Computed values

HfPdAu2 (Pmmn) was studied in PET-OMat-S (machine-learned potential), where its G<sub>VRH</sub> equals 44.22 GPa, its Hill-averaged Young's modulus equals 120.8 GPa, its Hill-averaged Poisson ratio equals 0.365, its longitudinal sound velocity v<sub>l</sub> (polycrystalline) equals 3.606 km/s, its aggregate shear-wave velocity V<sub>S</sub> equals 1.661 km/s and its Debye temperature from elastic constants equals 214.2 K.
Y<sub>5</sub>SiTe<sub>5</sub> (C2/m, No. 12) was studied in MACE-MPA-0 (machine-learned potential), where its G<sub>VRH</sub> equals 31.88 GPa, its Hill-averaged Young's modulus equals 78.11 GPa, its highest Γ-point phonon frequency of the simulation cell equals 270.5 cm⁻¹, its Hill-averaged Poisson ratio equals 0.225, its longitudinal sound velocity v<sub>l</sub> (polycrystalline) equals 4.099 km/s and its aggregate shear-wave velocity V<sub>S</sub> equals 2.441 km/s.
Within MACE-MPA-0 (machine-learned potential), Rb<sub>4</sub>ZnCdPbSn (Cm, No. 8) is found to have a G<sub>VRH</sub> of 5.53 GPa, a Hill-averaged Young's modulus of 14.07 GPa, a highest Γ-point phonon frequency of the simulation cell of 176.7 cm⁻¹, an E<sub>mix</sub> (ref. Rb<sub>4</sub>Zn<sub>2</sub>PbSn and Rb<sub>4</sub>Cd<sub>2</sub>PbSn, both Amm2) of 1.849 meV/atom, a Hill-averaged Poisson ratio of 0.273 and a longitudinal sound velocity v<sub>l</sub> (polycrystalline) of 2.065 km/s.
Ca2Pd6Si (R-3m) was studied in PET-OMat-S (machine-learned potential) (remark: doubtful), where its G<sub>VRH</sub> equals 11.63 GPa, its Hill-averaged Young's modulus equals 33.64 GPa, its elastic modulus C<sub>11</sub> equals 157.4 GPa, its elastic modulus C<sub>12</sub> equals 79.32 GPa, its elastic modulus C<sub>44</sub> equals 3.51 GPa and its Hill-averaged Poisson ratio equals 0.447.